First-principles data

At the HSE06 hybrid DFT level, ordered ZnS₀.₈Se₀.₂ [I4̄m2] shows a calculated band gap of 3.16 eV.